compound; space group; system; theory; vacuum work function [eV]
Ni2InSb; Pmn21; (100) surface, 5.7 Å film; PBEsol; 4.6